Compound & Space group & Case & Theory & Remark & Result \\
\hline
4H-silicon carbide & - & silicon vacancy neighboring interstitial fluorine, on the hexagonal site of Si, net spin 0 μB at charge +1 and 1 μB at charge 0 & HISS & the same atoms are lower as another defect; the spin is unsure; such barriers missed their lab check, and real ones can be far lower & hole capture barrier E$_{b}$ (classical, CCD, initial charge state q = 0) 0.00 eV; ΔE$_{b}$ for h⁺ capture (Marcus), initial charge state 0 0.01 eV \\
anatase TiO2 & I41/amd & Y on Ti's site, net spin 2 μB at charge +1 and 1 μB at charge 0 & HISS & the same atoms are lower as another defect; the host also self-traps holes; such barriers missed their lab check, and real ones can be far lower & hole capture barrier E$_{b}$ (classical, CCD, initial charge state q = 0) 0.01 eV; ΔE$_{b}$ for h⁺ capture (Marcus), initial charge state 0 0.01 eV \\
silicon-I & - & substitutional technetium, net spin 1 μB at charge 0 and 0 μB at charge -1 & HISS & from an extrapolated curve; such barriers missed their lab check, and real ones can be far lower & hole capture barrier E$_{b}$ (classical, CCD, initial charge state q = -1) 2.02 eV \\
zinc-blende SiGe & F-43m & Sb on Si's site next to a vacancy of Si, an ordered alloy, net spin 0 μB at charge +1 and 1 μB at charge 0 & HSE06 hybrid DFT & the same atoms are lower as another defect; the spin is unsure; from an extrapolated curve; such barriers missed their lab check, and real ones can be far lower & classical electron trapping barrier from configuration-coordinate potential energy curves, defect charge +1 before capture 0.96 eV \\
low quartz (silica) & - & sulfur replacing oxygen neighboring tin replacing silicon, net spin 0 μB at charge +2 and 1 μB at charge +1, in a metastable form at charge +1 & DD-r2SCAN & it has rearranged away from the named sites; one charge is never the lowest (negative U); one vibration describes it poorly; such barriers missed their lab check, and real ones can be far lower & hole capture barrier E$_{b}$ (classical, CCD, initial charge state q = +1) 1.18 eV; ΔE$_{b}$ for h⁺ capture (Marcus), initial charge state +1 0.27 eV \\
sapphire (aluminum oxide) & - & lanthanum replacing aluminum neighboring an oxygen vacancy, net spin 1 μB at charge -1 and 0 μB at charge -2 & HISS & the spin is unsure; such barriers missed their lab check, and real ones can be far lower & classical electron trapping barrier from configuration-coordinate potential energy curves, defect charge -1 before capture 0.05 eV; activation barrier for capture of an electron at charge -1, Marcus model 0.05 eV \\
bixbyite In2O3 & Ia-3 & Mn on In's site, on the In site with 6 O neighbours at a mean 2.18 Å, net spin 3 μB at charge +1 and 4 μB at charge 0, in a metastable form at charge 0 & r2SCAN meta-GGA & one charge would lose its carrier to a band; the host also self-traps holes; such barriers missed their lab check, and real ones can be far lower & hole capture barrier E$_{b}$ (classical, CCD, initial charge state q = 0) 0.13 eV \\
monoclinic hafnia & P2$_{1}$/c & tin replacing hafnium neighboring interstitial lithium, net spin 1 μB at charge 0 and 0 μB at charge -1, in a metastable form at charge 0 & HSE06 hybrid DFT & one charge is never the lowest (negative U); such barriers missed their lab check, and real ones can be far lower & classical electron trapping barrier from configuration-coordinate potential energy curves, defect charge 0 before capture 0.09 eV; activation barrier for capture of an electron at charge 0, Marcus model 0.07 eV \\
wurtzite AlN & P63mc & Tc on Al's site, net spin 5 μB at charge -1 and 4 μB at charge -2 & r2SCAN meta-GGA & such barriers missed their lab check, and real ones can be far lower & classical electron trapping barrier from configuration-coordinate potential energy curves, defect charge -1 before capture 0.06 eV; activation barrier for capture of an electron at charge -1, Marcus model 0.06 eV \\
zincblende gallium phosphide & - & phosphorus vacancy, net spin 0 μB at charge +3 and 1 μB at charge +2 & HSE06 hybrid DFT & one charge is never the lowest (negative U); such barriers missed their lab check, and real ones can be far lower & hole capture barrier E$_{b}$ (classical, CCD, initial charge state q = +2) 0.02 eV; ΔE$_{b}$ for h⁺ capture (Marcus), initial charge state +2 0.01 eV \\
ordered Hf$_{0.5}$Zr$_{0.5}$O$_{2}$ & Pc & oxygen–zirconium divacancy, on the O site with 1 Hf + 2 Zr neighbours at a mean 2.11 Å, net spin 1 μB at charge -1 and 0 μB at charge -2 & DD-r2SCAN & one charge is never the lowest (negative U); the carrier changes its orbital on the way; the host also self-traps holes; from an extrapolated curve; such barriers missed their lab check, and real ones can be far lower & hole capture barrier E$_{b}$ (classical, CCD, initial charge state q = -2) 0.03 eV \\
monoclinic InGaZnO$_{4}$ (IGZO) & P2/m & interstitial oxygen neighboring interstitial oxygen, with its cations ordered, net spin 1 μB at charge -1 and 0 μB at charge -2 & DD-r2SCAN & one charge is never the lowest (negative U); the pair isn't bound at some charges; such barriers missed their lab check, and real ones can be far lower & classical electron trapping barrier from configuration-coordinate potential energy curves, defect charge -1 before capture 0.00 eV; activation barrier for capture of an electron at charge -1, Marcus model 0.00 eV; ΔE$_{b}$ for h⁺ capture (Marcus), initial charge state -2 0.33 eV \\